HSEsol+SOC predicts that the (10$\bar{1}$0) facet of Au1 Bi2 Ni1 [P$\bar{3}$m1] (7.5 Å thick) has a calculated energy band gap of 0.00 eV.
HSE06 gives Ag1 Au1 S4 [P2/c] (remark: doubtful: two programs disagree under PBEsol) a median photon energy hν for optical transitions of 4.310 eV.
r2SCAN+rVV10 predicts that the (010) surface of Ti4CoAl3 [Cm] (6.0 Å film) has a calculated energy band gap of 0.00 eV.
PBEsol predicts that tin replacing palladium in Al2 Pd1 [Fm$\bar{3}$m] (1 out of 16) (remark: doubtful) has a mean density of states in a window of roughly ±0.4 eV centred on E$_{F}$ of 0.343 states/eV per atom.
r2SCAN+SOC predicts that the (1 0 0) facet of Au4 Bi1 Pd4 [I4/mmm] (8.7 Å thick) has a calculated energy band gap of 0.00 eV.
HSE06 predicts that the (1 0 0) facet of Ag5 La4 Pd2 [P2/m] (7.4 Å thick) (remark: doubtful: it includes the strain energy of another functional's geometry) has a surface energy of 1.02 J/m2.
HSE06 gives Sb substituting for S (site 2 of 3) in LaS2 [Pnma] (1 in 32) a calculated widest band gap in the vicinity of the Fermi level of 0.294 eV and a calculated E$_{LUMO}$ − E$_{HOMO}$ of 0.000 eV.
BLYP gives Sc substituting for Sr in tetragonal SrHfO3 [I4/mcm] (1 in 6) a total spin magnetic moment of the cell of 0.998 μB and a largest on-site spin moment of 0.730 μB.